Task: estimate the DFT (r2SCAN) result for O at the Σ3 (112)[1-10] symmetric tilt grain boundary in bcc Mo (substituting on the most compressed Mo site, one solute atom per 0.73 nm²) (remark: this method missed its lab check; the solute relaxes over 1 Å off that site).
Answer: segregation energy from an interstitial site in bulk Mo (negative if bound) 0.08 eV